DFT results

compound	system	functional	shortest W-Rh distance from the solute [Å]	Bader charge of the W solute [e]	Voronoi volume of the W solute [Å³]
W segregated at the Σ7 (321)[-111] symmetric tilt grain boundary in fcc Rh	most energetically favourable site, 1 impurity atom per 0.81 nm²	DFT (r2SCAN)	2.58	1.18	13.3